First-principles data

## Lu₅Rh₃ (space group P6₃/mcm), (10-10) surface plane
GGA-PBE results
surface energy: 1.19 J/m2

## La₂YIr₃Sn₃ (space group Amm2), (011) surface plane
GGA-PBE results
surface energy: 1.06 J/m2

## Ge₅O₈F₄ (space group P2/m), (100) surface plane
r²SCAN+rVV10 results
surface energy: 0.17 J/m2

## ordered CsPt₂Cd₀.₅Zn₀.₅ (space group Pmma), (100) surface plane
GGA-PBE results
surface energy: 0.26 J/m2